Computed values

| crystal | case | theory | remark | (+1/0) charge transition level above the Si VBM [eV] |
|---|---|---|---|---|
| single Si vacancy in the near-interface region of Si4O5N2 on (001)-oriented Si | depth 3.4 Å in Si (interface 1), site coordinated by 4 Si | TASK | one site in one model; one charge is only metastable; a nearby site is lower; a lower state of another sort isn't counted; a broken-symmetry spin state; the same calculation in HSE06 missed its lab check | -0.18 |